DFT results

We ran r2SCAN on the Ti2Ta2Zn (010) surface (Fmmm) (6.5 Å thick layer) and found that its surface energy is 2.07 J/m2.
When the (100) surface of CaFeCoC2 (I-4m2) (8.5 Å film) is calculated with HSE06 (remark: doubtful: it includes the strain energy of another functional's geometry), the surface energy is 2.10 J/m2.
When the Sc2Se (100) surface (Pnma) (7.2 Å thick layer) is calculated with vdW-DF3-opt1 (remark: doubtful: it includes the strain energy of another functional's geometry), the surface energy is 1.09 J/m2.
We ran r2SCAN on the Mg2AgGaSe4 (100) surface (I-42m) (14.9 Å thick layer) and found that its surface energy is 0.75 J/m2.
When the MoRuGe4 (010) surface (P21/m) (7.0 Å thick layer) is calculated with r2SCAN, the surface energy is 1.34 J/m2.
We ran r2SCAN on the β-silver gallium oxide (010) surface (7.1 Å thick layer) and found that its surface energy is 1.21 J/m2.
We ran HSE12 on the TiCu2 (10-10) surface (P63/mmc) (4.2 Å thick layer) (remark: doubtful: it includes the strain energy of another functional's geometry) and found that its surface energy is 1.73 J/m2.
When the (10-10) surface of In3Sb2 (P-3m1) (8.5 Å film) is calculated with r²SCAN+SOC, the surface energy is 0.38 J/m2.
We ran HSE06 on the Pd6SiSb2 (10-10) surface (P-62m) (12.1 Å thick layer) (remark: doubtful: it includes the strain energy of another functional's geometry) and found that its surface energy is 0.80 J/m2.
We ran r2SCAN on the Ru4IrNiAl4 (110) surface (P4mm) (8.3 Å thick layer) and found that its surface energy is 2.34 J/m2.
When the ZrTiPt2Si2 (11-20) surface (R3m) (8.4 Å thick layer) is calculated with PBEsol, the surface energy is 2.20 J/m2.
When the Ga3Al2As2Sb3 (100) surface (I-4m2) (4.2 Å thick layer) is calculated with PBEsol (remark: doubtful: the cells may differ in a second way, such as a distortion that only some of them made, so their differences needn't come from the stated change), the surface energy is 0.53 J/m2.
We ran LDA on the Y2ScZr3N6 (010) surface (C2/m) (14.7 Å thick layer) (remark: doubtful: it includes the strain energy of another functional's geometry) and found that its surface energy is 2.78 J/m2.
We ran N12 on the Ir3Se2Te4 (110) surface (C2/m) (15.4 Å thick layer) (remark: doubtful: it includes the strain energy of another functional's geometry) and found that its surface energy is 1.02 J/m2.
We ran PBEsol on the TiW3 (0001) surface (R-3m) (5.5 Å thick layer) and found that its surface energy is 3.57 J/m2.
We ran HSE06 on the (100) surface of Ca2IrPdZn (Imm2) (8.3 Å film) (remark: doubtful: it includes the strain energy of another functional's geometry) and found that its surface energy is 1.05 J/m2.
When the RbCl3 (100) surface (P-1) (5.5 Å thick layer) is calculated with LDA (remark: doubtful: it includes the strain energy of another functional's geometry), the surface energy is 0.09 J/m2.
When the columbite titanium dioxide (110) surface (7.0 Å thick layer) is calculated with OFR2 (remark: doubtful: it includes the strain energy of another functional's geometry), the surface energy is 1.02 J/m2. In experiments on TiO2 (rutile, P42/mnm), the mean surface energy is 2.2 J/m² (calorimetry).
When the Na3Sr3Sb2Bi (10-10) surface (P-62m) (7.1 Å thick layer) is calculated with r²SCAN+D4, the surface energy is 0.72 J/m2.
When the SrHfPd2 (110) surface (P4/mmm) (9.6 Å thick layer) is calculated with MACE-MPA-0 (machine-learned potential), the surface energy is 0.72 J/m2.
We ran HSE06 on the (110) surface of Ba3SrCa2 (P4/mmm) (13.2 Å film) (remark: doubtful: it includes the strain energy of another functional's geometry) and found that its surface energy is 0.35 J/m2.
We ran r2SCAN on the Ba2YO3F (100) surface (P4/nmm) (4.3 Å thick layer) and found that its surface energy is 0.64 J/m2.
When the LaGaAl3 (100) surface (I4mm) (10.6 Å thick layer) is calculated with BEEF-vdW (remark: doubtful: it includes the strain energy of another functional's geometry), the surface energy is 0.98 J/m2.
When the Cu2Sn3 (0001) surface (P63/mmc) (6.3 Å thick layer) is calculated with BEEF-vdW, the surface energy is 0.63 J/m2.
We ran r²SCAN+SOC on the (001) surface of ZrPtGe (Pnma) (3.8 Å film) and found that its surface energy is 1.95 J/m2.
We ran PBEsol on the HfTiNi2 (11-20) surface (R-3m) (6.2 Å thick layer) and found that its surface energy is 2.16 J/m2.
When the (110) surface of TiHfCN (P4/mmm) (4.4 Å film) is calculated with PET-OMAD-S (machine-learned potential), the surface energy is 1.67 J/m2.
When the Zr3GaO (100) surface (Cmcm) (5.2 Å thick layer) is calculated with SevenNet-0 (machine-learned potential), the surface energy is 1.47 J/m2.
When the (010) surface of CoNiSi2 (Pmc21) (17.3 Å film) is calculated with PBEsol, the surface energy is 3.29 J/m2.
We ran PET-OMAD-S (machine-learned potential) on the Sr2Ag (001) surface (Pnma) (11.1 Å thick layer) and found that its surface energy is 0.39 J/m2.
We ran HSE06 on the MAX-phase Mo2GaC (10-10) surface (13.1 Å thick layer) (remark: doubtful: it includes the strain energy of another functional's geometry) and found that its surface energy is 2.84 J/m2.
We ran SevenNet-0 (machine-learned potential) on the RbCrSe2 (11-20) surface (P-3m1) (3.8 Å thick layer) and found that its surface energy is 0.17 J/m2.